When acidic Si–O hydrolysis (cluster: SiF3-OSiH3, model for: SiO2, etchant: aq. H3O⁺) (6 further explicit waters, etchant at 1 mol/L, associative path) is calculated with ωB97M-V/C-PCM//B3LYP-D4 (remark: this method missed its lab check; probably too high, as the hydronium must stay beside the bond), the relative free energy of the product complex (PC) at 25 °C, with the sum of the isolated reactants set to zero is 45.5 kJ mol⁻¹.

We ran RPBE on rescaled r2SCAN geometries on a freestanding 0.63-nm-diameter nanowire oriented along the [110] direction of tetragonal Ru2Al3 intermetallic (I4/mmm, no. 139) (10 atoms per repeat, as Al6Ru4, 300 K, current along the wire) (remark: not checked against measurements) and found that its ballistic conductance at E − EF = -0.2 eV is 4.78 G₀, its ballistic conductance at E − EF = -0.1 eV is 4.09 G₀, its ballistic conductance at E − EF = +0.1 eV is 4.70 G₀ and its ballistic conductance at E − EF = +0.2 eV is 5.66 G₀.

We ran DFT-PBEsol on randomly distributed Ti_Si substitutional defects in orthorhombic titanium silicide TiSi (Pnma, no. 62) (3.1 per 100 lattice sites, or 6% of the Si sites, begun with parallel moments) (remark: relaxed without spin) and found that its RMS atomic displacement from lattice sites is 0.10 Å and its ε_max, largest principal strain against the volume-matched perfect crystal, in any cell, ±2 pp is 1.3 %.

When cyclo[CCCCHCH] on Ru(10-15) with O precoverage 8.9 atoms nm⁻² (1.35 nm² cell) is calculated with RPBE//rev-vdW-DF2 (remark: the same calculation in rev-vdW-DF2 missed its lab check on clean surfaces; the layer rearranges into a higher form than its reference, and a lower one may exist; the search may have missed a lower arrangement of the layer), the ΔEf [CH4(g)/H2(g) reference] is 8.72 eV and the ΔE_ads relative to the clean surface (positive = weaker adsorption) is 1.55 eV.